PBE gives vanadium substituting for zirconium (site 5 of 6) in Co₄Zr₆GeSi₅ (Cm) (16.7% V) a near-Fermi-level density of states (DOS, window half-width ≈ 0.4 eV) of 0.716 states/eV per atom.
SCAN predicts that a freestanding sheet of ReSSe has a near-Fermi-level density of states (DOS, window half-width ≈ 0.4 eV) of 0.557 states/eV per atom.
LAK predicts that Pt has a near-Fermi-level density of states (DOS, window half-width ≈ 0.4 eV) of 1.492 states/eV per atom.
LDA predicts that a neutral Rh vacancy in IrRhAl4 (I4/mmm) (24-atom cell) has a near-Fermi-level density of states (DOS, window half-width ≈ 0.4 eV) of 0.400 states/eV per atom.
optB88-vdW gives a neutral missing titanium atom in TiZrN₂ (R-3m) (32-atom cell) a near-Fermi-level density of states (DOS, window half-width ≈ 0.4 eV) of 0.301 states/eV per atom.
RPBE predicts that ZnCu₂Ni (P4/mmm) (under -1.6% of biaxial strain in the (001) plane) has a near-Fermi-level density of states (DOS, window half-width ≈ 0.4 eV) of 0.294 states/eV per atom.
r2SCAN gives platinum substituting for gold in pyrite-type AuSb₂ (1 in 8) a near-Fermi-level density of states (DOS, window half-width ≈ 0.4 eV) of 0.395 states/eV per atom.
optB86b-vdW predicts that CrVB₄ (Immm) has a near-Fermi-level density of states (DOS, window half-width ≈ 0.4 eV) of 0.493 states/eV per atom.
r2SCAN+D3(BJ) predicts that chlorine substituting for selenium (site 6 of 6) in Pt₃SnS₂Se₆ (P3m1) (16.7% Cl) (remark: doubtful) has a near-Fermi-level density of states (DOS, window half-width ≈ 0.4 eV) of 0.302 states/eV per atom.
revPBE predicts that a freestanding sheet of Ta₃Se₄S₂ has a near-Fermi-level density of states (DOS, window half-width ≈ 0.4 eV) of 0.443 states/eV per atom.
PBE+U gives NbV₂TiO₈ (Pmmm) a near-Fermi-level density of states (DOS, window half-width ≈ 0.4 eV) of 0.218 states/eV per atom, a spin polarisation in the vicinity of the Fermi level of 72.84 % and a highest spin magnetic moment among all atomic sites of 1.495 Bohr magnetons.
PBE predicts that InLa₃C (Pm-3m) has a near-Fermi-level density of states (DOS, window half-width ≈ 0.4 eV) of 0.735 states/eV per atom.
PBE gives carbon substituting for nitrogen (next to 4 Nb and 2 Ta) in NbTaN₂ (Pmm2) (25% C) a near-Fermi-level density of states (DOS, window half-width ≈ 0.4 eV) of 0.336 states/eV per atom.
r2SCAN+rVV10 gives a neutral missing tellurium atom (site 1 of 3) in MoVSTe₃ (P3m1) (24-atom cell) a near-Fermi-level density of states (DOS, window half-width ≈ 0.4 eV) of 0.350 states/eV per atom, a spin polarisation in the vicinity of the Fermi level of -2.96 %, a total spin magnetic moment of the cell of 0.180 Bohr magnetons and a highest spin magnetic moment among all atomic sites of 1.637 Bohr magnetons.
LDA predicts that a neutral missing niobium atom (next to 6 N) in Nb₃CN₂ (P-6m2) (24-atom cell) has a near-Fermi-level density of states (DOS, window half-width ≈ 0.4 eV) of 0.389 states/eV per atom.
PBEsol predicts that neutral antisite aluminum on the platinum sublattice in Al₂PtRh (P4/mmm) (under -2.25% of biaxial strain in the (001) plane, 32-atom cell) has a near-Fermi-level density of states (DOS, window half-width ≈ 0.4 eV) of 0.424 states/eV per atom.